Simulation summary

Compound; Symmetry; Functional; Theoretical smallest direct gap [eV]
SrTiV2O8; P-3m1, trigonal; r2SCAN0; 4.915